Simulation summary

Compound; Symmetry; Theory; G-modulus [GPa]; Young modulus [GPa]
NiSi3P4; Pmc21; DFT (r2SCAN); 71; 177